{"formula": "ThPbI5Br", "sg": "#9", "xc": "HSE06", "cell length a [Å]": 7.714, "cell length b [Å]": 13.44, "cell parameter along the c axis [Å]": 14.14}
{"formula": "La3Te2S", "sg": "#164", "xc": "r2SCAN", "cell length a [Å]": 4.401, "cell parameter along the c axis [Å]": 11.14, "volumetric mass density [g cm⁻³]": 6.254, "average nearest-neighbor distance ⟨dNN⟩ [Å]": 3.101, "smallest interatomic separation [Å]": 2.971}
{"formula": "NaCr3O8", "sg": "C2/m", "case": "N substituting for O (site 3 of 3), 1 in 24", "xc": "r2SCAN", "cell length a [Å]": 8.480, "cell length b [Å]": 5.450, "cell parameter along the c axis [Å]": 6.801, "average distance from the dopant atom to the nearest neighboring atom [Å]": 1.729, "atomic volume change ΔΩ/Ω0 [%]": 0.288}
{"formula": "wolframite-type MgMoO4", "case": "Na incorporated on the Mo sublattice (NaMo), site fraction 1/4", "xc": "HSE06", "cell length a [Å]": 4.781, "cell length b [Å]": 5.858, "cell parameter along the c axis [Å]": 5.065, "mean distance between the dopant and its 4 nearest neighbours [Å]": 2.262, "atomic volume change ΔΩ/Ω0 [%]": 8.900}
{"formula": "Ca2Zn3Ga4Al", "sg": "#115", "case": "Ni incorporated on the Al sublattice (NiAl), site fraction 1/4", "xc": "r2SCAN", "cell length a [Å]": 4.105, "cell parameter along the c axis [Å]": 11.09, "mean distance between the dopant and its 8 nearest neighbours [Å]": 2.648, "atomic volume change ΔΩ/Ω0 [%]": -0.895}
{"formula": "D022 VAl3", "case": "Ir incorporated on the vanadium sublattice (Ir_V), site fraction 1/9", "xc": "r2SCAN", "cell length a [Å]": 3.764, "cell parameter along the c axis [Å]": 8.161, "mean distance between the dopant and its 12 nearest neighbours [Å]": 2.739, "atomic volume change ΔΩ/Ω0 [%]": 0.096}
{"formula": "Al8PAs3Sb4", "sg": "#160", "case": "Sn incorporated on the Sb sublattice (SnSb) (site 1 of 4), with 25% tin", "xc": "r2SCAN", "cell length a [Å]": 4.142, "cell parameter along the c axis [Å]": 83.29, "mean distance between the dopant and its 4 nearest neighbours [Å]": 2.696, "atomic volume change ΔΩ/Ω0 [%]": -0.035}
{"formula": "HfZr2Se3Te3", "sg": "#8", "xc": "r2SCAN+D3(BJ)", "cell length a [Å]": 14.63, "cell length b [Å]": 3.864, "cell parameter along the c axis [Å]": 9.526, "volumetric mass density [g cm⁻³]": 6.356, "average nearest-neighbor distance ⟨dNN⟩ [Å]": 2.742, "conventional unit cell angle β [°]": 107.9}
{"formula": "Mg6CdZnO8", "sg": "#65", "xc": "r2SCAN", "cell length a [Å]": 6.079, "cell length b [Å]": 17.25, "cell parameter along the c axis [Å]": 3.027}
{"formula": "V3FePt12", "sg": "P4/mmm", "case": "Au substituting for Pt (site 2 of 5), 4.17% Au", "xc": "PBEsol", "cell length a [Å]": 3.871, "cell parameter along the c axis [Å]": 15.49, "mean distance between the dopant and its 12 nearest neighbours [Å]": 2.759, "atomic volume change ΔΩ/Ω0 [%]": 0.437}
{"formula": "ordered ZnS0.25Se0.75", "sg": "#38", "xc": "HSE06", "cell length a [Å]": 3.983, "cell length b [Å]": 7.967, "cell parameter along the c axis [Å]": 11.26}
{"formula": "HfTi2GeO8", "sg": "Pmm2", "case": "Sb substituting for Ge, 1 in 4", "xc": "r2SCAN", "cell length a [Å]": 3.815, "cell length b [Å]": 3.829, "cell parameter along the c axis [Å]": 9.869, "mean distance between the dopant and its 6 nearest neighbours [Å]": 1.982, "atomic volume change ΔΩ/Ω0 [%]": 1.427}
{"formula": "ordered Hf0.75Zr2.25O", "sg": "#155", "xc": "r2SCAN", "cell length a [Å]": 5.631, "cell parameter along the c axis [Å]": 31.05}
{"formula": "CdSnZnO3", "sg": "#11", "xc": "HSE06", "cell length a [Å]": 5.251, "cell length b [Å]": 4.225, "cell parameter along the c axis [Å]": 7.672, "volumetric mass density [g cm⁻³]": 6.722, "average nearest-neighbor distance ⟨dNN⟩ [Å]": 2.053, "conventional unit cell angle β [°]": 90.20}
{"formula": "Ga2Al2BAs5", "sg": "R3m", "case": "Si substituting for Al (site 2 of 2), 1 in 8", "xc": "r2SCAN", "cell length a [Å]": 3.904, "cell parameter along the c axis [Å]": 47.77, "mean distance between the dopant and its 4 nearest neighbours [Å]": 2.384, "atomic volume change ΔΩ/Ω0 [%]": -0.186}
{"formula": "Cd2Ge2P3As", "sg": "C2", "xc": "r2SCAN", "cell length a [Å]": 12.35, "cell length b [Å]": 5.800, "cell parameter along the c axis [Å]": 5.840}
{"formula": "Cu2FeGeSe4", "sg": "Fmm2", "case": "Al substituting for Ge, 1 in 4", "xc": "PBEsol", "cell length a [Å]": 7.792, "cell length b [Å]": 7.824, "cell parameter along the c axis [Å]": 10.99, "mean distance between the dopant and its 4 nearest neighbours [Å]": 2.412, "atomic volume change ΔΩ/Ω0 [%]": -0.111}
{"formula": "B3 ZnO", "case": "Ag incorporated on the Zn sublattice (AgZn), site fraction 1/16", "xc": "r2SCAN", "cell length a [Å]": 4.579, "mean distance between the dopant and its 4 nearest neighbours [Å]": 2.217, "atomic volume change ΔΩ/Ω0 [%]": 1.738}
{"formula": "Ba2CuWO6", "sg": "#139", "case": "N incorporated on the O sublattice (NO) (5-fold site), site fraction 1/24", "xc": "r2SCAN", "cell length a [Å]": 5.820, "cell parameter along the c axis [Å]": 7.840, "average distance from the dopant atom to the nearest neighboring atom [Å]": 1.799, "atomic volume change ΔΩ/Ω0 [%]": -1.524}
{"formula": "PtCuAl6", "sg": "#123", "xc": "r2SCAN", "cell length a [Å]": 3.951, "cell parameter along the c axis [Å]": 7.635}
{"formula": "Na2YInI6", "sg": "#146", "xc": "HSE06", "cell length a [Å]": 8.097, "cell parameter along the c axis [Å]": 22.29}
{"formula": "TaNb5V2C4", "sg": "Pm", "xc": "r2SCAN", "cell length a [Å]": 5.281, "cell length b [Å]": 3.096, "cell parameter along the c axis [Å]": 9.763}
{"formula": "La3TiPd12", "sg": "#123", "xc": "r2SCAN", "cell length a [Å]": 4.133, "cell parameter along the c axis [Å]": 16.45}
{"formula": "PtNi3Si2", "sg": "#99", "xc": "r2SCAN", "cell length a [Å]": 3.483, "cell parameter along the c axis [Å]": 5.938}